Simulation summary

cubic Y2O3 in Ia-3, As substituting for O, 1 in 24; GGA-PBEsol; calculated electronic gap between occupied and empty levels: 0.524 eV
hexagonal chromium disilicide, Te incorporated on the Si sublattice (Te_Si), 1 out of 18; GW (G₀W₀@r2SCAN) (remark: doubtful); calculated electronic gap between occupied and empty levels: 0.121 eV
magnesium mercury zinc sulfide MgHg2Zn5S8 in P3m1, Ga incorporated on the Zn sublattice (Ga_Zn) (site 4 of 5), 1 out of 15; HSE06; calculated electronic gap between occupied and empty levels: 0.000 eV
In2Ga3AsSb4 in Cm, neutral Ga vacancy (site 3 of 3), 30-atom cell; GGA-PBEsol (remark: doubtful: the moment doesn't fit the electron count, so bands are partly filled on this k-mesh); calculated electronic gap between occupied and empty levels: 0.000 eV
sodium lithium actinium phosphide NaLi2AcP2 in P-3m1; HSE06; calculated electronic gap between occupied and empty levels: 1.472 eV
magnesium manganese indium sulfide MgMnIn4S8 in R3m, Sb incorporated on the S sublattice (Sb_S) (next to 3 In and 1 Mg), 1 out of 16; HISS (remark: not the ground state); calculated electronic gap between occupied and empty levels: 0.000 eV; total spin moment per cell: 9 μB; maximum atom-resolved spin moment: 4.622 μB
ordered Si0.5Ge0.375Sn0.125 in Pmm2, P incorporated on the Si sublattice (P_Si) (next to 4 Ge), 12.5% P doping, in-plane biaxial strain of +4.5%, (010) orientation (pseudocubic {110}); GGA-PBEsol; calculated electronic gap between occupied and empty levels: 0.000 eV
barium tungsten oxide Ba2WO5 in Pnma, Co incorporated on the W sublattice (Co_W), 1 out of 4; DSH; calculated electronic gap between occupied and empty levels: 2.477 eV; total spin moment per cell: 3 μB; maximum atom-resolved spin moment: 3.038 μB
Cd2SnSiAs4 in I-4, Ta incorporated on the Sn sublattice (Ta_Sn), 1 out of 4; B3LYP; calculated electronic gap between occupied and empty levels: 0.831 eV; total spin moment per cell: 0.996 μB; maximum atom-resolved spin moment: 0.616 μB
Si13C in Imm2, neutral Si vacancy (V_Si) (site 3 of 7), 28-atom simulation cell; HSE06 (remark: doubtful: the moment doesn't fit the electron count, so bands are partly filled on this k-mesh); calculated electronic gap between occupied and empty levels: 0.000 eV; total spin moment per cell: 1 μB; maximum atom-resolved spin moment: 0.324 μB
rubidium potassium gold antimonide RbKAuSb in Amm2, Sn incorporated on the Sb sublattice (Sn_Sb) (10-fold site), 1 out of 8; HSE12; calculated electronic gap between occupied and empty levels: 0.715 eV; total spin moment per cell: 1 μB; maximum atom-resolved spin moment: 0.187 μB
InGa5N2As4 in Pm, Bi substituting for As (site 3 of 4), 1 in 8; BEEF-vdW; calculated electronic gap between occupied and empty levels: 0.000 eV
mercury zinc telluride HgZn5Te6 in R3, Br incorporated on the Te sublattice (Br_Te) (site 2 of 4), 1 out of 12; HSE06; calculated electronic gap between occupied and empty levels: 0.000 eV
La5Rh2Bi intermetallic in Fmmm, Sb incorporated on the Bi sublattice (Sb_Bi), 1 out of 4; WC; calculated electronic gap between occupied and empty levels: 0.000 eV
silver aluminate in P6_3/mmc, W incorporated on the Ag sublattice (W_Ag), 1 out of 8; GGA-PBEsol; calculated electronic gap between occupied and empty levels: 0.000 eV
calcium bismuth antimonide Ca3Bi2Sb in P6_3/mcm, Ti incorporated on the Ca sublattice (Ti_Ca), 5.56% Ti doping; HSE06; calculated electronic gap between occupied and empty levels: 0.000 eV
Cs2BaThS4 in P2/m, neutral Ba vacancy, 32-atom cell; DSH; calculated electronic gap between occupied and empty levels: 0.000 eV; total spin moment per cell: 2 μB; maximum atom-resolved spin moment: 0.383 μB
TiSn4S2Se8 in P3m1, As incorporated on the S sublattice (As_S) (site 2 of 2), 1 out of 6; rVV10; calculated electronic gap between occupied and empty levels: 0.000 eV
Ba5Bi3O in Fmmm, neutral Bi vacancy (site 2 of 3), 36-atom cell; HSE06 (remark: doubtful: a missing or small moment may come from starting with too little spin, or none); calculated electronic gap between occupied and empty levels: 0.000 eV
cobalt zinc tin oxide CoZnSnO4 in Imma, neutral Co vacancy (V_Co), 28-atom simulation cell; PBE0; calculated electronic gap between occupied and empty levels: 2.255 eV; total spin moment per cell: 9 μB; maximum atom-resolved spin moment: 3.202 μB
Mg3Zn4S2Se5 in R3m, neutral Zn vacancy (V_Zn) (site 3 of 4), 42-atom simulation cell; LDA; calculated electronic gap between occupied and empty levels: 0.000 eV
magnesium cadmium zinc sulfide Mg2CdZnS4 in P3m1, neutral Zn vacancy (V_Zn) (site 2 of 2), 48-atom simulation cell; DD-r2SCANH; calculated electronic gap between occupied and empty levels: 0.000 eV; total spin moment per cell: 2 μB; maximum atom-resolved spin moment: 0.379 μB
sulphotsumoite (Bi3Te2S), Br incorporated on the S sublattice (Br_S), 1 out of 6; r2SCAN+rVV10; calculated electronic gap between occupied and empty levels: 0.000 eV
ordered HgSe0.125Te0.875 in P-42m, Bi incorporated on the Te sublattice (Bi_Te) (site 2 of 4), 1 out of 14; r²SCAN; calculated electronic gap between occupied and empty levels: 0.000 eV